1. freestanding ZrO<sub>2</sub> membrane with (110) faces and 6 cation layers, derived from the tetragonal P42/nmc polymorph, indexed with a = 3.6 Å, b = 3.6 Å, c = 5.2 Å, clean (2×1) slab, symmetry fixed: HSE06 on r2SCAN+rVV10 geometries (remark: this method missed its lab check; keeps its phase only while its symmetry is held; the k-mesh can miss a band edge) ionization energy from the bulk VBM averaged over both surfaces 9.24 eV
2. freestanding (111)-oriented HfO<sub>2</sub> thin film 5 cation layers thick, cut from the ferroelectric orthorhombic Pca2_1 phase, polar c axis, coverage of 2 H<sub>2</sub>O per 45 Å² on each face: r2SCAN+rVV10 (remark: not checked against measurements; sensitive to the arrangement of H; the k-mesh can miss a band edge) ionization energy (IE) of the surface toward which the polarization points 5.52 eV, IP (P⁻ surface) 7.16 eV, electron affinity (positive polarization face) 1.93 eV, electron affinity (EA) on the face with negative polarisation charge 3.57 eV, theoretical band gap E<sub>g</sub> (counting any surface states) 3.59 eV